DFT results

* monoclinic NaOH, uniaxial strain ∥ [001]: -1.6%: PBE unit-cell parameter a 3.439 angstrom, cell length b 3.425 angstrom, c 5.871 angstrom, density ρ 1.999 g/cm^3, mean NN distance 1.423 angstrom, shortest O nearest-neighbour distance 0.973 angstrom [experiment: unstrained NaOH (Cmcm): density 2.03 g/cm³]
* Sn<sub>3</sub>HfO<sub>8</sub> in C222, orthorhombic, (001) biaxial strain, ε = -0.75%: r²SCAN unit-cell parameter a 5.594 angstrom, cell length b 10.31 angstrom, c 5.686 angstrom, density ρ 6.710 g/cm^3, mean NN distance 2.051 angstrom, shortest Hf nearest-neighbour distance 2.050 angstrom
* ideal beta-cristobalite GeO<sub>2</sub> in Fd-3m, cubic: PBEsol unit-cell parameter a 8.016 angstrom, density ρ 2.699 g/cm^3, mean NN distance 1.735 angstrom, shortest Ge nearest-neighbour distance 1.735 angstrom, maximum first-shell Ge–neighbour separation r<sub>max</sub> 1.735 angstrom [experiment: GeO2 (tetragonal, P42/mnm): density 6.239 g/cm³ (298 K)]
* ZrHf<sub>2</sub>CN<sub>2</sub> in Imm2, orthorhombic: PBE unit-cell parameter a 3.250 angstrom, cell length b 4.586 angstrom, c 9.769 angstrom, density ρ 11.14 g/cm^3, mean NN distance 2.273 angstrom
* FeMg<sub>3</sub>Te<sub>4</sub> in P-4m2, tetragonal: LDA unit-cell parameter a 4.415 angstrom, c 12.40 angstrom, density ρ 4.389 g/cm^3, mean NN distance 2.670 angstrom, shortest Te nearest-neighbour distance 2.535 angstrom, maximum first-shell Te–neighbour separation r<sub>max</sub> 2.771 angstrom
* ordered Hf<sub>0.25</sub>Zr<sub>0.75</sub>N in C2/m, monoclinic, uniaxial strain ∥ [100]: -2.4%: PBEsol unit-cell parameter a 14.04 angstrom, cell length b 3.127 angstrom, c 10.75 angstrom, density ρ 9.120 g/cm^3, mean NN distance 2.243 angstrom, shortest Hf nearest-neighbour distance 2.222 angstrom
* ordered Hf<sub>0.5</sub>Ti<sub>0.5</sub>N in Pmmn, orthorhombic, (001) biaxial strain, ε = -2%: PBE unit-cell parameter a 3.068 angstrom, cell length b 4.331 angstrom, c 6.322 angstrom, density ρ 10.06 g/cm^3, mean NN distance 2.143 angstrom, shortest N nearest-neighbour distance 2.121 angstrom
* Al<sub>3</sub>NiIrRu in P4mm, tetragonal: PBE unit-cell parameter a 3.005 angstrom, c 8.733 angstrom, density ρ 9.114 g/cm^3, mean NN distance 2.553 angstrom